Simulation summary

- Heusler Pd₂TiAl: r2SCAN meta-GGA total magnetic moment per atom 0.00 Bohr magnetons per atom
- Ti₅C₄N (R3̄m, #166): r2SCAN meta-GGA total magnetic moment per atom 0.00 Bohr magnetons per atom
- SrCuF₄ (Pnma, #62): r²SCAN+rVV10 total magnetic moment per atom 0.00 Bohr magnetons per atom
- Cs3C14 (R-3): r²SCAN+rVV10 total magnetic moment per atom 0.00 Bohr magnetons per atom
- SrIrO₄ (I4₁/a, #88): r2SCAN meta-GGA total magnetic moment per atom 0.00 Bohr magnetons per atom
- arsenic trioxide (As₂O₃) (Pccn, #56): r2SCAN meta-GGA total magnetic moment per atom 0.00 Bohr magnetons per atom
- Y₂BiO₂ (P3̄m1, #164): r2SCAN meta-GGA total magnetic moment per atom 0.00 Bohr magnetons per atom
- Ba₂PdSi (R3m, #160): r2SCAN meta-GGA total magnetic moment per atom 0.00 Bohr magnetons per atom
- Cd₂PoSe (I4̄2d, #122): HSE06 hybrid DFT total magnetic moment per atom 0.00 Bohr magnetons per atom
- V₅W₃O₂₀ (P1, #1): r²SCAN+U (remark: the magnetic order is undecided) total magnetic moment per atom 0.11 Bohr magnetons per atom
- Sn3WSe5 (Pc): HSE06+D3 total magnetic moment per atom 0.00 Bohr magnetons per atom
- TlRe2O8 (P-1): r²SCAN+rVV10 total magnetic moment per atom 0.00 Bohr magnetons per atom
- NiCo₄Te₁₀ (C2/m, #12): DFT (PBEsol) total magnetic moment per atom 0.00 Bohr magnetons per atom
- Sr₂AlV₂O₉ (P2₁/m, #11): r²SCAN+U total magnetic moment per atom 0.00 Bohr magnetons per atom
- ScCu₂₄Al₇ (Pm3̄m, #221): r2SCAN meta-GGA total magnetic moment per atom 0.00 Bohr magnetons per atom
- Hg₂Mo₃I₇Br (P1̄, #2): r²SCAN+rVV10 total magnetic moment per atom 0.00 Bohr magnetons per atom
- Y₃Ir₃Al (Cmcm, #63): r2SCAN meta-GGA total magnetic moment per atom 0.00 Bohr magnetons per atom
- Rb₃Ti₈O₈N₄ (P3̄m1, #164): r2SCAN meta-GGA total magnetic moment per atom 0.00 Bohr magnetons per atom
- Ti₄PbC₃ (R3̄m, #166): r2SCAN meta-GGA total magnetic moment per atom 0.00 Bohr magnetons per atom
- AcSCl (R3̄m, #166): r²SCAN+rVV10 total magnetic moment per atom 0.00 Bohr magnetons per atom
- BaScON (Pmmn, #59): r²SCAN+rVV10 total magnetic moment per atom 0.00 Bohr magnetons per atom
- 1T-tin diselenide (P3̄m1, #164): r²SCAN+rVV10 total magnetic moment per atom 0.00 Bohr magnetons per atom
- ZnRhTe (P-3m1): r²SCAN+D4 total magnetic moment per atom 0.00 Bohr magnetons per atom
- Sr₈Ca₇AuO₁₆ (P1̄, #2): r²SCAN0 total magnetic moment per atom 0.00 Bohr magnetons per atom